First-principles data

rhombohedral LiO3Ta (R3c), LiNbO3-type phase, stretched in the [10-11] direction under uniaxial stress conditions by r²SCAN (remark: past the first instability in r2SCAN) => relative change in volume ΔV/V_0 under 10% tensile strain 7.2 %
cubic CNb (Fm-3m), fluorine diffusing interstitially, F_C at rest (C ejected), p(HF) = p(H2) = 1 bar, infinite dilution, compound formation suppressed by r2SCAN + harmonic transition-state theory (remark: not checked against measurements; the defect's cell may have distorted, which slightly raises its energy; one saddle of the network is mostly a move of host atoms, with an assumed prefactor) => common logarithm of the permeability coefficient in atoms per metre per second at 100 °C -65.4, common logarithm of the permeability coefficient in atoms per metre per second at 400 °C -28.5, common logarithm of the permeability coefficient in atoms per metre per second at 800 °C -11.3
bare tetragonal SrTiO3(001), SrO-ended, ordered monolayer of the thiol C6H6S (R-SH → RS* + H*, R = phenyl, H* on a surface anion) by r2SCAN+rVV10 on rev-vdW-DF2 geometries (remark: not checked against measurements; a small difference, which magnifies errors; at one density or more, protons moved, so the layer isn't quite the equation's product) => energy change per molecule added on taking the packing density from 3.30 to 4.95 per nm² (negative if energy is released) -1.1 eV
(001)-oriented polar orthorhombic HfO2 (space group Pca2_1) between short-circuited (110)-oriented tungsten electrodes, body-centred cubic W strained onto a film of 10 cation planes, atomically abrupt contacts, single-domain state, zero of polarisation at cubic fluorite by r2SCAN+rVV10 (remark: not checked against measurements) => polarisation perpendicular to the film for its central atomic structure at E = 0, relative to Fm-3m fluorite 57.7 μC/cm2, D (mid-film) 58.7 μC/cm2, mid-film ε_⊥ (vs. bulk clamped to the film's in-plane lattice) -0.1 %, average out-of-plane polar cation–anion displacement in the bulk 0.29 angstrom
ferroelectric orthorhombic HfO2, titanium–hydrogen complex (Ti_Hf–H_i), charge +2, spin 1/2, about C1 symmetry, nucleus: Hf with 7 O at 2.11 to 2.22 Å, 2.16 Å from the atom with the most spin by PBEsol on HSE06 geometries (remark: hardly checked against measurements for such a metal; the electron may be partly the host's own; the isotropic part lacks core polarization) => ¹⁷⁷Hf isotropic hyperfine parameter a_iso -11.5 MHz, ¹⁷⁷Hf dipolar HFC A_dip (A∥ = A_iso + 2A_dip) -0.34 MHz
HfO4Zr (Pc), fluorine–titanium complex (F_O–Ti_Hf), polar orthorhombic phase, Hf and Zr in alternate (001) planes, charge -1, spin 1, on the O site with 2 Hf and 1 Zr at a mean 2.11 Å, about C1 symmetry, nucleus: Zr with 7 O at 2.05 to 2.26 Å, 3.89 Å from the atom with the most spin by r2SCAN on HSE06 geometries (remark: hardly checked against measurements for such a metal; the isotropic part is numerically unsure by about 3 MHz; the isotropic part lacks core polarization; in a test radical the isotropic part was over 25% off the all-electron value) => ⁹¹Zr Fermi contact term A_iso -0.69 MHz
amorphous In-Ga-Zn oxide (In:Ga:Zn = 1:2:1), O atom (bonded to 1 In, 1 Ga and 1 Zn; 3.55 Å from the defect) at an O vacancy (charge +2; the missing O was bonded to 1 In, 1 Ga and 2 Zn; nearest metals Ga at 2.5 Å, In at 2.6 Å, Zn at 2.6 Å, Zn at 3.4 Å and Ga at 3.5 Å) by HSE06 on r2SCAN geometries (remark: such values missed their lab check; a learned potential made the glass) => C_Q(¹⁷O) 5.50 MHz
unpassivated RuO2(110) surface, etch step CH3F(g) → CH3 (on 1 Ru) + F (on 1 Ru) (CH3F breaking its C-F bond), 1.18 nm² surface cell by r2SCAN+rVV10 (remark: r2SCAN+rVV10's magnetism here may be an artefact) => interatomic F-C distance in the activated complex (bond cleaved by the reaction) 2.20 angstrom, lower bound on the magnitude of the transition-state imaginary frequency 262 cm-1
silicon-rich a-SiN:H ([H] = 13 at.%, cell composition Si52N56H16), one Ar atom by rev-vdW-DF2 on r2SCAN+rVV10 geometries (remark: not checked against measurements; the glass is a bond-switching model) => median over 5 cells of the minimum solution energy (relative to the free gas, negative if bound) 0.04 eV
gaseous GaMe2(NEtMe), name: (ethylmethylamido)dimethylgallium by CCSD(T)//ωB97X-D3(BJ) => vertical IP 7.92 eV
non-crystalline SiO2 with F, in reconstructed form, one impact of a neutral 5 eV F atom, normal incidence, impact line 0.56 Å from a F atom 1.4 Å below the top and 0.92 Å from a Si atom 2.3 Å below the top, slab at 0 K, at peak force on the projectile by RPBE on r2SCAN geometries (remark: not checked against measurements; one trajectory, not a mean; a learned potential made the glass) => potential energy with respect to the substrate at rest and the projectile at infinite separation 2.40 eV
HfO2/N-incorporated SiO2 on (001) silicon, Hf atom (bonded to 5 O at 1.97 to 2.29 Å and 1 N at 2.25 Å; 2.1 Å into the amorphous HfO2 from the SiO2/HfO2 interface nearest the channel's upper face) in a stack by HSE06 ΔSCF (remark: atoms' shifts narrowly missed their lab check; one small model of the interface; a final state kept from drawing electrons into an empty level; the frozen core made Hf's shifts 21% too large in test molecules) => ΔBE(Hf 4f) vs. the amorphous HfO2 interior mean -0.56 eV
Si-site Sb at the coincidence heterointerface of NiSi2(111) and cubic (3C) SiC(111) with both surfaces terminated by Si, substituting for Si 1.0 Å from the interface plane, one solute atom per 1.13 nm², matched at 9:13 surface cells, rotated by 13.9°, SiC strained by 2.9% and 2.9% by r²SCAN (remark: not checked against measurements; an idealized interface, with no sites tried inside the SiC) => energy of the segregated solute minus that of the solute on a substitutional site in bulk NiSi2 -0.80 eV
(001)-oriented polar orthorhombic ZrO2 (space group Pca2_1) between short-circuited (110)-oriented molybdenum electrodes, 8 cation planes thick, bcc Mo strained to fit the film, abrupt single-domain model, polarization counted from cubic fluorite, with 1/2 O removed and 1/2 F added for each outermost cation at its top interface, at the top electrode by RPBE on r2SCAN+rVV10 geometries (remark: the same calculation in r2SCAN+rVV10 missed its lab check; includes any change in the interface's bonding) => electron barrier with polarization pointing away from the electrode minus that with it pointing toward the electrode -0.22 eV
a-InGaZnO4 (low density, 5.53 g/cc), O atom (bonded to 2 In and 2 Zn; 3.34 Å from the defect) at an O vacancy with one H 4.3 Å away (charge +1; as H on metal; the missing O was bonded to 3 Ga and 1 Zn; the metals nearest to the vacant site are Ga at 2.1 Å, Zn at 2.2 Å, Ga at 2.4 Å, Ga at 2.5 Å and Ga at 3.1 Å) by LAK on r2SCAN geometries (remark: such values missed their lab check; a learned potential made the glass; the structure isn't a minimum in HSE06) => C_Q(¹⁷O) 2.29 MHz
the reactant complex of the gas-phase protolysis Co(EtCp)2 + HCOOH → Co(EtCp)(HCOO) + EtCpH, doublet; EtCpH: 1-ethylcyclopentadiene by ωB97M-V//ωB97X-D3(BJ) (remark: not checked against measurements) => relative enthalpy at 298 K (vs. separated reactants) -25.7 kJ mol⁻¹